{"formula": "In3Gd2Yb", "sg": "P-3m1", "xc": "r2SCAN", "E_f [eV/atom]": -0.60}
{"formula": "NiK2O2", "case": "(110)-oriented film, thickness ≈ 11 Å, Fe substituted for the outermost Ni", "xc": "PBEsol", "EA [eV]": 2.98}
{"formula": "Au3Ca2Sr", "sg": "P4/mmm", "xc": "PBEsol", "atomic volume [Å³ per atom]": 23.9}
{"formula": "Sc4SeS3", "sg": "Pm-3m", "case": "neutral Sc vacancy (next to 4 S and 2 Se), 32-atom cell, from the pure elements", "xc": "PBEsol", "remark": "doubtful", "defect formation enthalpy ΔHf [eV]": 0.89}
{"formula": "Cu2K2SiC3", "sg": "I4mm", "xc": "HSE06", "harmonic mean of the directional hole effective masses [m_e]": 1.056, "ΔH_mix relative to KCuC2 (P4/mmm) and KCuSi2 (P4/mmm) [meV atom⁻¹]": 163.7}
{"formula": "AlMo4S8(001)", "sg": "I-4m2", "case": "slab thickness = 4.8 Å", "xc": "r2SCAN", "largest atomic spin magnetic moment [μB]": 0.200}
{"formula": "Pt4TiZrHf2S16", "sg": "C2/m", "xc": "optB88-vdW", "remark": "doubtful: it includes the strain energy of another functional's geometry", "ΔH_mix relative to HfZrPt2S8 (P2/m) and HfTiPt2S8 (P2/m) [meV atom⁻¹]": -0.483}
{"formula": "Nb2Mo", "sg": "I4/mmm", "case": "(001) surface, 4.9 Å film", "xc": "WC", "calculated energy band gap [eV]": 0.00}